DFT results

1. triclinic Al2AgCuTe4 in #1: vdW-DF3-opt1 (remark: doubtful: it includes the strain energy of another functional's geometry) energy relative to the I-4 ordering 47.16 meV atom⁻¹
2. A-type La2O3, [11-20] axis strained uniaxially by +1%: LAK strain energy E_s 0.422 meV atom⁻¹, σ (uniaxial, tension positive) 0.846 GPa